DFT results

O vacancy near the interface of amorphous HfO₂ on monolayer WS₂, 1.1 Å into the amorphous HfO2 from interface 1, at a site bonded to 2 Hf; HSE06+D3(BJ) (remark: one site in one model; shallow levels aren't counted; the defect moves or rebonds away from this site; a lower structure may be missing); stable charge state across the band gap of monolayer WS₂: 2 e